Calculated properties

Within LDA, a bilayer of GaSe-type Ga2SSe (S-Ga-Ga-Se from the bottom) on HfS2 in AbC CbbC stacking (sites lettered from the bottom, anions in capitals, strained to a common lattice) (remark: not checked against measurements) is found to have an energy relative to AbC AccA stacking of 59.77 meV per unit cell, an interlayer separation measured between the facing planes of atoms of 3.527 Å and a dipole potential step (upper vacuum relative to lower vacuum) of 383.8 mV.
a bilayer of GaSe-type Ga2SeTe (Te-Ga-Ga-Se from the bottom) on SnSe2 with its upper layer shifted 1/6 of the cell's long diagonal from AbC CbbC stacking (sites lettered from the bottom, anions in capitals, strained to a common lattice, AbC AccA is at 1/3) was studied in r²SCAN+rVV10 (remark: not checked against measurements; rough, as the gap is nearly or fully closed), where its energy relative to AbC AccA stacking equals 54.93 meV per unit cell, its interlayer separation measured between the facing planes of atoms equals 3.755 Å and its dipole potential step (upper vacuum relative to lower vacuum) equals -134.2 mV.